Simulation summary

MS1 gives famatinite (Cu₃SbS₄) a density of states within about 0.4 eV of the Fermi level of 0.233 states/eV per atom.

GGA-PBEsol gives Co(Mn) in TiMnCu₄In₂ in P4/mmm (substitution level 1/4) a density of states within about 0.4 eV of the Fermi level of 0.519 states/eV per atom, a spin polarisation near the Fermi level of -12.95 %, a net spin moment of the cell of 14.2 μB and a largest spin moment on one atom of 3.740 μB.

r2SCAN meta-GGA predicts that InGa₅N₄As₂ in Cm has a density of states within about 0.4 eV of the Fermi level of 0.044 states/eV per atom.

GGA-PBEsol gives Cd₄MgSTe₂Se₂ in C2/m (remark: doubtful: the average over energy may be far from the value at the Fermi level itself, and can even change the other way) a density of states within about 0.4 eV of the Fermi level of 0.263 states/eV per atom.

HSE06 hybrid DFT predicts that Ta(Al) in H-phase Ti₂AlN (substitution level 1/8) has a density of states within about 0.4 eV of the Fermi level of 0.358 states/eV per atom.

r2SCAN+rVV10 gives As(Se) (site 1 of 3) in NbSn₂S₃Se₃ in P3m1 (substitution level 1/12) a density of states within about 0.4 eV of the Fermi level of 0.219 states/eV per atom.

HISS gives ZrTaSi in P6̄2m a density of states within about 0.4 eV of the Fermi level of 0.636 states/eV per atom.

GGA-PBEsol predicts that neutral Ga(Co) in Mg₂Co₃Ga in R3̄m (24-site supercell) has a density of states within about 0.4 eV of the Fermi level of 0.855 states/eV per atom, a spin polarisation near the Fermi level of -50.69 %, a net spin moment of the cell of 11.69 μB and a largest spin moment on one atom of 1.244 μB.

GGA-PBEsol gives Co₂NiCuAl₄ in P4mm a density of states within about 0.4 eV of the Fermi level of 0.416 states/eV per atom.

HSE06 hybrid DFT gives neutral Pt(Ru) in RuCo₂PtAl₄ in Cmmm (32-site supercell) a density of states within about 0.4 eV of the Fermi level of 0.225 states/eV per atom, a spin polarisation near the Fermi level of 8.59 %, a net spin moment of the cell of 6.451 μB and a largest spin moment on one atom of 1.276 μB.

GGA-PBEsol predicts that Hf(Ti) in Ti₂NbSn in P4/mmm (substitution level 1/16) has a density of states within about 0.4 eV of the Fermi level of 0.847 states/eV per atom.

r2SCAN+SOC gives Cd(Pd) (12-fold site) in SrPd₃P in C2/m (substitution level 1/18) a density of states within about 0.4 eV of the Fermi level of 0.373 states/eV per atom.

GGA-PBEsol predicts that neutral Hf(Pd) (site 2 of 4) in Hf₂Pd₉Bi in P4/mmm (24-site supercell) has a density of states within about 0.4 eV of the Fermi level of 0.615 states/eV per atom.

r2SCAN+SOC gives Cd substituting for As in Cu3AsS4 in I-42m (1 in 4) a density of states within about 0.4 eV of the Fermi level of 0.433 states/eV per atom.

rev-vdW-DF2 predicts that neutral Pd(Zn) (site 2 of 3) in La₂Pd₃Zn₄Al in P4̄m2 (30-site supercell) has a density of states within about 0.4 eV of the Fermi level of 0.528 states/eV per atom.

GGA-PBEsol gives neutral V(Bi) in TiBiSe₂ in P6̄m2 (36-site supercell) a density of states within about 0.4 eV of the Fermi level of 0.622 states/eV per atom, a spin polarisation near the Fermi level of 4.98 % and a largest spin moment on one atom of 0.303 μB.

MGGAC gives a neutral Te vacancy (5-fold site) in Sc4AsTe4 in C2/m (27-atom cell) a density of states within about 0.4 eV of the Fermi level of 0.420 states/eV per atom.

TM gives Sr substituting for Mo in Mo in Im-3m (3.12% Sr) a density of states within about 0.4 eV of the Fermi level of 0.616 states/eV per atom.

r2SCAN meta-GGA gives neutral Rh(Al) (8-fold site) in RhAl₃ in P4₂/mnm (32-site supercell) a density of states within about 0.4 eV of the Fermi level of 0.212 states/eV per atom.

TPSS gives neutral V(Ta) in TaNbWMo in F4̄3m (32-site supercell) a density of states within about 0.4 eV of the Fermi level of 0.769 states/eV per atom.

SCAN gives As substituting for Si (next to 4 Hf, 2 Si and 3 Zr) in HfZrSi2 in Amm2 (1 in 12) a density of states within about 0.4 eV of the Fermi level of 0.353 states/eV per atom.

HSE03 gives a vanadium dopant on a Ru site in Ru₂Al₃ in I4/mmm (substitution level 1/10) a density of states within about 0.4 eV of the Fermi level of 0.206 states/eV per atom, a spin polarisation near the Fermi level of -5.39 %, a net spin moment of the cell of 1.429 μB and a largest spin moment on one atom of 1.496 μB.

r2SCAN meta-GGA predicts that PtAgCu3 in I4mm has a density of states within about 0.4 eV of the Fermi level of 0.380 states/eV per atom.

GGA-PBEsol gives HfPdZn₄ in P6/mmm a density of states within about 0.4 eV of the Fermi level of 0.339 states/eV per atom.

HSE06 hybrid DFT predicts that Au(Ni) in Mg₂Sc₃Ni₃ in P6₃/mcm (substitution level 1/12) has a density of states within about 0.4 eV of the Fermi level of 0.614 states/eV per atom.

HSE06 hybrid DFT gives neutral Hᵢ in K₂NaCdF₆ in I4/m (30-site supercell) (remark: doubtful: the average over energy may be far from the value at the Fermi level itself, and can even change the other way) a density of states within about 0.4 eV of the Fermi level of 0.395 states/eV per atom.

r2SCAN+rVV10 gives Nb(Pt) (site 1 of 2) in VPt₃S₈ in P3̄m1 (substitution level 1/9) a density of states within about 0.4 eV of the Fermi level of 0.328 states/eV per atom and a largest spin moment on one atom of 1.332 μB.

SOGGA predicts that Ca₂PtAl₃ in P6₃/mmc has a density of states within about 0.4 eV of the Fermi level of 0.364 states/eV per atom.

r2SCAN+SOC predicts that As(Bi) in Ba₂Bi in I4/mmm (substitution level 1/10) has a density of states within about 0.4 eV of the Fermi level of 0.519 states/eV per atom.

HISS predicts that neutral V(C) (site 1 of 2) in MoCrC₂ in P3̄m1 (32-site supercell) has a density of states within about 0.4 eV of the Fermi level of 0.338 states/eV per atom.

DFT-LDA predicts that neutral Sc(Sn) in Sc₁₀Sn₃Sb₃ in P6̄2m (32-site supercell) has a density of states within about 0.4 eV of the Fermi level of 1.019 states/eV per atom.

LAK gives YSc₆Se₇S in Pmm2 (widely separated impurity pair) a density of states within about 0.4 eV of the Fermi level of 0.425 states/eV per atom.